Q: What does r2SCAN meta-GGA give for Lu substituting for Sc (site 1 of 3) in Sc3Zr in C2/m (1 in 24)?
A: The density of states within about 0.4 eV of the Fermi energy is 1.494 states/eV per atom.

Task: estimate the r2SCAN+D3(BJ)-ATM result for a neutral missing Sb atom (5-fold site) in Sr2Pd4SnSb3 in P-4m2, no. 115 (30-atom cell).
Answer: density of states within about 0.4 eV of the Fermi energy 0.437 states/eV per atom

Task: estimate the r2SCAN+D3(BJ) result for a free-standing 2D crystal of Hf2PtS3Se3 in Cm, no. 8 (1 layer) (remark: doubtful).
Answer: electron effective mass 1.00 m0

Q: What does r2SCAN+SOC give for Pt2Ag3 in I4/mmm, no. 139 (remark: doubtful: it includes the strain energy of another functional's geometry)?
A: The formation enthalpy is 0.01 eV atom⁻¹.

Q: What does HSE06 hybrid DFT give for a neutral missing Zr atom (site 2 of 3) in Zr3Nb4N7 in Cm, no. 8 (42-atom cell, from the pure elements) (remark: doubtful: it includes the strain energy of another functional's geometry)?
A: The E_form is 2.55 eV.

Q: What does MACE-MPA-0 (machine-learned potential) give for CsNaMgO2 in C2/c, no. 15 (remark: without LO-TO splitting)?
A: The maximum zone-center phonon frequency (no LO-TO splitting) is 496 cm⁻¹.

Task: estimate the GGA-PBEsol result for MoRuNi in P2_1/m, no. 11.
Answer: B0 286 GPa

Q: What does GGA-PBEsol give for a neutral In-on-Cu antisite in Cu4InSb in F-43m (24-atom cell, from the pure elements) (remark: doubtful)?
A: The E_form is 0.28 eV.